DFT results

formula, case, functional, remark, result
gas-phase reaction MoEt5 → MoHEt4 + C2H4, -, PBE0-D3(BJ), -, modulus of the imaginary harmonic frequency of the transition structure 162 1/cm; d(C-H) of the breaking bond in the transition state 1.858 Å; d(Mo-C) of the breaking bond in the transition state 2.691 Å; forming Mo-H bond length in the transition state 1.667 Å
clean Cu(111) surface, "reaction C5HF6O2* + H2O → Hhfac + OH* at a full inhibitor layer of hexafluoroacetylacetone (enol) (bound by Hhfac → C5HO2F6* + ½ H2; 2.7 per nm²), 1.48 nm² supercell", r²SCAN+rVV10, -, "dTS(H–O) of the bond formed in the reaction 1.13 Å; O–H separation at the saddle point for the bond that breaks 1.30 Å; smallest of the 4 scissile oxygen–copper bond distances at the transition state 2.02 Å; longest oxygen–copper distance in the transition state among the 4 such bonds broken in the reaction 2.83 Å; lower limit of the transition-state imaginary frequency 506 1/cm; ZPE correction to the transition-state energy, relative to the separated reactants -0.03 eV"
gas-phase reaction CrO2Cl2 → CrO2Cl + Cl, -, PBE0-D3(BJ), -, "d_reactant(Cr-Cl), leaving ligand 2.103 Å; overall Wiberg-Mayer bond order between the leaving ligand and the rest of the complex 0.87; inverse compliance constant of the breaking bond 286 N/m; total Bader charge of the departing ligand in the reactant complex -0.41 e; vertical electronic dissociation energy (unrelaxed fragments) 312 kJ/mol"
gas-phase reaction TaBr4 → TaBr3 + Br, -, a collision-limit estimate on CCSD(T)//PBE0-D3(BJ) with Lindemann falloff, not checked against measurements; a ground state's spin is unsure, decadic logarithm of the maximum rate coefficient in s⁻¹ at 300 °C in 100 Pa of N₂ -16.8